Within DFT-PBE, BaSrHf2O6 (P4/mmm) (+1% uniaxial strain along [001]) is found to have an electron effective mass of 0.46 mₑ. Within vdW-DF, ordered Hf0.5Ti0.5O2 (P-4m2, no. 115) (remark: doubtful) is found to have an electron effective mass of 1.04 mₑ. Within DFT-PBE, AlNi2Ba2 (Fdd2, no. 43) is found to have a formation energy from the elements of -0.10 eV/atom. Within DFT-r2SCAN, ordered Ga0.5Al0.5As0.5Sb0.5 (P3m1, no. 156) (+1.6% [0001] uniaxial strain) is found to have a mean atomic volume of 26.1 Å3/atom. Within DFT-PBEsol, SnTiCa2O6 (P4/mmm, no. 123) is found to have a formation energy from the elements of -2.69 eV/atom. A freestanding sheet of WVTe4 was studied in DFT (LDA), where its magnetic moment per atom equals 0.00 μB per atom. Within PET-MAD-S 1.6 (machine-learned potential), C5Si7 (Cm, no. 8) (remark: without LO-TO splitting) is found to have a maximum zone-center phonon frequency (no LO-TO splitting) of 896 cm⁻¹. NbTaO5 (Pm, no. 6) was studied in DFT-PBE, where its hole effective mass mh* harmonically averaged over directions equals 2.062 mₑ. Within PET-OMat-S (machine-learned potential), Sn2Cu3Ni3 (Pmm2, no. 25) (at 4 GPa) is found to have a mean atomic volume of 13.2 Å3/atom. TiAl2 (Cmmm) (-2.4% biaxial strain in the (001) plane) was studied in DFT-r2SCAN, where its density of electronic states g(E) within roughly 0.2 eV on either side of the Fermi level equals 0.368 states/eV per atom, its total energy per atom referenced to zero strain equals 14.13 meV/atom and its half-trace of the in-plane stress tensor (compression negative) equals -6.236 GPa. Within PET-OMAD-S (machine-learned potential), a freestanding sheet of tin monoxide (uniaxially strained by +4.8% along a shortest lattice vector, transverse dimensions unchanged) is found to have a total energy per atom referenced to zero strain of 9.570 meV/atom and a uniaxial membrane stress (negative in compression) of 1.723 N/m. MoW2VSi8 (P2/m, no. 10) (+1% (010) biaxial strain) was studied in DFT-r2SCAN, where its calculated band gap equals 0.00 eV.